When tetragonal NaCdPS4 (#82) is calculated with TASK, the computed lowest direct bandgap is 4.312 eV. We ran HSE06 on orthorhombic ordered In0.8Al0.2P0.8Sb0.2 (100) (#44) (8.4 Å film) and found that its computed lowest direct bandgap is 1.348 eV. We ran HSE06+D3 on monoclinic InSiS3 (#12) (remark: doubtful: it relaxed to a cell whose proportions differ from the given one's by over 8%) and found that its computed lowest direct bandgap is 2.161 eV and its orientationally averaged effective hole mass (harmonic average) is 1.133 m0. When a 2D sheet of monoclinic ScSbSe2Te (#8) (1 layer) is calculated with HSE06+D3(BJ), the computed lowest direct bandgap is 1.399 eV.